DFT results

1. trigonal NaLiBe2As2 (P-3m1): HSE12s calculated minimum vertical band gap 2.514 eV
2. orthorhombic Cu2HgSnSe2Te2 (Fmm2), +1% uniaxial strain along [010]: DFT (PBEsol) DOS near E_F (about ±0.2 eV) 0.111 states/eV per atom, elastic strain energy 0.448 meV per atom, axial stress under uniaxial loading (tensile positive) 0.510 GPa